compound, system, method, remark, result
otherwise H-covered Si(001)-2×1, "reaction SiH2CH3* + H* → SiH2* + CH4(g) (elimination from an adsorbed fragment; the group's CH3 leaves with the other site's H) at the two atoms of one dimer (Ge-SiH2CH3 and Ge-H), 2.36 nm² cell", r2SCAN+rVV10, the path's product lies well above the lowest, zero-point correction to the reaction energy (to the separated products) 0.00 eV
clean silicon (001) surface with a 2×1 reconstruction, "reaction NH3(g) → NH2* + H* (dissociative adsorption) at neighbouring atoms of two dimers in one row (bare Si and bare Si), 2.36 nm² supercell", r2SCAN+rVV10, the path was followed in a higher electronic state, zero-point correction to the reaction energy (from the separated reactants to the product) -0.01 eV